triclinic Ba3SrCu4O6 [P1] by HSE06 -> mean nearest-neighbour (NN) distance of strontium for a coordination number of 3 2.450 angstrom